DFT results

Ca₃Sr₂Si₇ (P6̄2m, #189)
functional: r2SCAN meta-GGA
average atomic basin volume of strontium from Bader analysis: 20.7 Å³
average atomic basin volume of calcium from Bader analysis: 14.5 Å³
average atomic basin volume of silicon from Bader analysis: 28.0 Å³

BiGa₂Ba₅ (I4/mcm, #140)
functional: r2SCAN meta-GGA
ΔHf: -0.64 eV/atom

Al₂La₃Si₂ (Immm, #71)
functional: r2SCAN meta-GGA
remark: metallic, and in good metals electrons carry most of the heat
K/G: 1.45
longitudinal elastic wave velocity (vl): 5.20 km/s
shear sound velocity: 3.12 km/s
mean sound velocity vm: 3.45 km/s
Debye temperature (ΘD): 347 K
glass limit of κ_lat: 0.73 W/(m K)

Lu3AgO6 (P-1)
functional: r2SCAN meta-GGA
electron DOS mass mde: 1.9 m_0
effective conduction band density of states (300 K): 6.6e+19 cm⁻³
energy distance from the lowest conduction band to the next: 4.48 eV
effective hole mass: 1.8 m_0
density of states effective mass of holes: 4.4 m_0
hole effective density of states (Nv) at 300 K: 2.3e+20 cm⁻³

C₅H₄N₄O (C2/c, #15)
functional: r2SCAN+rVV10
ΔHf: 0.07 eV/atom

Pd4AuGa (Cmmm)
functional: r2SCAN meta-GGA
average atomic basin volume of palladium from Bader analysis: 15.7 Å³
average atomic basin volume of gold from Bader analysis: 17.0 Å³
average atomic basin volume of gallium from Bader analysis: 11.8 Å³

Ag₂GeSbTe₄ (P2/m, #10)
functional: r2SCAN+rVV10
average interband ε₂ between 800 and 2500 nm: 16

LiCu₂BP₂O₁₀H₂ (P2₁2₁2₁, #19)
functional: r2SCAN meta-GGA
electron DOS mass mde: 19 m_0
effective conduction band density of states (300 K): 2.1e+21 cm⁻³
CB1–CB2 separation within the CBM spin channel: 0.00 eV
effective hole mass: 34 m_0
density of states effective mass of holes: 15 m_0
hole effective density of states (Nv) at 300 K: 1.5e+21 cm⁻³

LiTlCdBr4 (P21/m)
functional: r2SCAN+rVV10
V/N: 29.0 A^3/atom

GaTiSe3 (Pnma)
functional: HSE06 hybrid DFT
calculated electronic band gap: 1.18 eV

AlCu₂La₈ (C2/m, #12)
functional: r2SCAN meta-GGA
occupation n_5d per La atom: 2.3
EF-referenced center of mass of the occupied La 5d partial DOS: -1.21 eV
occupation n_4f per La atom: 0.1
EF-referenced center of mass of the occupied La 4f partial DOS: -0.89 eV
occupation n_3d per Cu atom: 9.6
EF-referenced center of mass of the occupied Cu 3d partial DOS: -3.17 eV

Pt₅RhTi₆ (C2/m, #12)
functional: r2SCAN meta-GGA
magnetization M: 0.00 μ_B/atom

Cs2ThBr6 (P-3m1)
functional: r2SCAN+rVV10
occupation n_5p per Cs atom: 6.0
centroid of the occupied Cs 5p PDOS (E_VBM = 0): -6.52 eV
occupation n_6d per Th atom: 2.2
occupation n_5f per Th atom: 0.6
centroid of the occupied Th 5f PDOS (E_VBM = 0): -0.75 eV
occupation n_4p per Br atom: 5.5

Sc3Pd2Al4 (C2/m)
functional: r2SCAN meta-GGA
σ_abs/V for a small spherical nanoparticle in water at λ = 400–700 nm: 21 μm²/μm³
σ_abs/V for a small spherical nanoparticle in water at λ = 700–1350 nm: 5.3 μm²/μm³

GaKCs₂I₄ (P2/m, #10)
functional: HSE06 hybrid DFT
calculated electronic band gap: 3.78 eV

MgAc₂GeO₆ (P4/mmm, #123)
functional: r2SCAN meta-GGA
calculated minimum direct band gap: 4.50 eV
calculated band-gap energy (incl. SOC): 4.30 eV

ZnCs₃F₅ (I4/mcm, #140)
functional: HSE06 hybrid DFT
calculated electronic band gap: 6.49 eV

LiNaCsP (R3m, #160)
functional: r2SCAN+rVV10 shifted to the HSE06 gap
real part of the refractive index at 589 nm with the electric field perpendicular to c: 2.91
refractive index along the c axis at 589 nm: 3.28

Zr₅S₂ (C2/c, #15)
functional: r2SCAN meta-GGA
average QTAIM charge of Zr: 0.71 e
average QTAIM charge of S: -1.78 e

Ho2Te4O11 (C2/c)
functional: r2SCAN meta-GGA
electron DOS mass mde: 4.6 m_0
effective conduction band density of states (300 K): 2.4e+20 cm⁻³
energy distance from the lowest conduction band to the next: 0.00 eV
effective hole mass: 2.4 m_0
density of states effective mass of holes: 2.8 m_0
hole effective density of states (Nv) at 300 K: 1.2e+20 cm⁻³

SnPt₂Pd₆ (C2/m, #12)
functional: r2SCAN meta-GGA
average atomic basin volume of palladium from Bader analysis: 15.1 Å³
average atomic basin volume of platinum from Bader analysis: 17.2 Å³
average atomic basin volume of tin from Bader analysis: 14.2 Å³

Au₆ZrSc (Pmm2, #25)
functional: r2SCAN meta-GGA
interband part of Im ε(ω) at a photon energy of 0.5 eV: 84
interband part of Im ε(ω) at a photon energy of 0.75 eV: 42
interband part of Im ε(ω) at a photon energy of 1 eV: 30
interband part of Im ε(ω) at a photon energy of 1.25 eV: 22
interband part of Im ε(ω) at a photon energy of 1.5 eV: 17
interband part of Im ε(ω) at a photon energy of 2 eV: 15

CuPb₂Cl₆ (P2₁/c, #14)
functional: r2SCAN+U+rVV10
saturation magnetic polarisation Js: 0.053 T

Dy₂(SO₃)₂(SO₄)·2H₂O (C2/c, #15)
functional: r2SCAN meta-GGA
electron effective mass: 2.70 m_0